DFT results

- tetragonal CoCuAl2 in P4/mmm, (110)-oriented surface, 8.0 Å film: PW91 net magnetic moment μ 0.05 μB per atom
- fcc Ag, (001)-oriented surface, 12.2 Å film: PET-OMAD-S (machine-learned potential) surface energy σ 1.16 J m⁻²; vs experiment: Ag (Fm-3m): mean surface energy = 1.14 J/m²